* amorphous 3:2:1 indium-gallium-zinc oxide, In atom (bonded to 6 O; 2.86 Å from the defect) at interstitial H (charge -1; as a hydroxyl; nearest metals Ga at 2.3 Å, In at 2.3 Å, In at 2.6 Å, In at 2.9 Å and Ga at 2.9 Å): r2SCAN (remark: such values missed their lab check, which had only other elements; a learned potential made the glass; it may ionize in a larger cell; metals trap two of the electrons, and in HSE06 such forms are almost never as stable as charge +1) ¹¹⁵In C_Q 215 MHz, quadrupolar asymmetry 0.39
* amorphous 10:1:1 indium-gallium-zinc oxide, In atom (bonded to 4 O; to 5 O without the defect; 2.34 Å from the defect) at an O vacancy (charge +2; the missing O was bonded to 4 In; nearest metals In at 2.0 Å, In at 2.2 Å, In at 2.3 Å, In at 2.3 Å and Ga at 3.4 Å): HSE06 on r²SCAN geometries (remark: such values missed their lab check, which had only other elements; a learned potential made the glass) ¹¹⁵In C_Q -371 MHz
* amorphous In-Ga-O with In:Ga = 1:1, In atom (bonded to 6 O at 2.11 to 2.44 Å), quenched structure 7, no defects: LAK on r²SCAN geometries (remark: such values missed their lab check, which had only other elements; a learned potential made the glass) ¹¹⁵In C_Q 210 MHz
* amorphous In-Zn-O with In:Zn = 5:1, In atom (bonded to 6 O; 3.25 Å from the defect) at an O vacancy holding two H (charge 0; as two H on metals; the missing O was bonded to 3 In; nearest metals In at 2.0 Å, In at 2.1 Å, In at 2.2 Å, In at 3.3 Å and Zn at 3.3 Å): LAK on r²SCAN geometries (remark: such values missed their lab check, which had only other elements; a learned potential made the glass) ¹¹⁵In C_Q -279 MHz